Neutral antisite Hf on the Rh sublattice (Hf_Rh) in Hf3Rh2Al3 [P-62m, No. 189] (24-atom cell, from the pure elements) was studied in rMS-RPBEl (remark: doubtful: it includes the strain energy of another functional's geometry), where its formation energy equals 3.78 eV. Mn3Cr7FeSi5 [R3m, No. 160] was studied in MACE-MPA-0 (machine-learned potential), where its shear modulus (Hill average) equals 65.92 GPa, its Young's modulus (Hill average) equals 173.3 GPa, its highest zone-centre vibration of the computed cell equals 366.0 cm⁻¹, its Poisson's ratio (Hill average) equals 0.315, its longitudinal speed of sound in a polycrystal equals 6.040 km/s and its transverse speed of sound in a polycrystal equals 3.141 km/s. A neutral Al monovacancy (V_Al) in Ni3CuAl2 [Cmmm, No. 65] (36-atom cell, from the pure elements) was studied in r²SCAN+rVV10 (remark: doubtful: it includes the strain energy of another functional's geometry), where its formation energy equals 2.79 eV. Au substituting for Zn in Ba3Pd4Zn4 [I-42m] (1 in 12) was studied in AM05 (remark: doubtful: it includes the strain energy of another functional's geometry), where its substitution energy equals -0.32 eV. Zn2Al7(10-10) [P-31m, No. 162] (4.2 Å film) was studied in r²SCAN, where its surface energy equals 1.02 J/m2. Within rVV10, a two-dimensional crystal of Sn2GeS2Se4 [C2/m, No. 12] (1 layer) is found to have a formation energy of -0.18 eV/atom. Within r²SCAN+SOC, Rb2NaIrBr6 [P-3m1, No. 164] (remark: doubtful) is found to have a hole mass (harmonic mean over directions) of 8.281 m_e. KNa2Au3P2 [R-3m, No. 166] was studied in GGA-PBEsol, where its volume equals 22.7 Å³/atom. Au2InAl3 [P-4m2, No. 115] was studied in r²SCAN+D3(BJ), where its density of states within about 0.4 eV of the Fermi level equals 0.275 states/eV per atom. Experimentally, undoped PbSnS2 (Pnma) has an optical gap of 1.05 eV. A neutral S monovacancy (V_S) (site 3 of 4) in PbSnS2 [C2/m, No. 12] (48-atom cell) was studied in r²SCAN (remark: doubtful: the cells may differ in a second way, such as a distortion that only some of them made, so their differences needn't come from the stated change), where its computed widest gap near the Fermi level equals 0.361 eV and its computed gap between filled and empty levels equals 0.361 eV. Within PET-OMat-S (machine-learned potential), Mg incorporated on the Ti sublattice (Mg_Ti) (next to 1 Al, 12 Fe and 3 Ti) in Ti3Fe8Al [P3m1, No. 156] (1 in 9) is found to have a substitution energy of 1.27 eV. The (11-20) surface of FrScSe2 [P63/mmc] (8.0 Å film) was studied in vdW-DF2, where its computed smallest direct gap equals 1.713 eV. Pt substituting for Ru in Ru2GaB [C2/c] (1 in 12) was studied in r²SCAN+SOC (remark: doubtful: it includes the strain energy of another functional's geometry), where its substitution energy equals 0.30 eV. Within rVV10, neutral antisite Br on the Sn sublattice (Br_Sn) in Na2MnSnBr6 [R3, No. 146] (40-atom cell) is found to have a net spin moment of the cell of 17 μB and a largest spin moment on one atom of 4.296 μB. Within HISS, a two-dimensional crystal of HfZrVS6 [P312, No. 149] (1 layer) is found to have an ionization potential of 7.18 eV. Within vdW-DF2, K2CdSnS4(100) [I-4, No. 82] (7.2 Å film) (remark: doubtful: it includes the strain energy of another functional's geometry) is found to have a surface energy of 0.28 J/m2.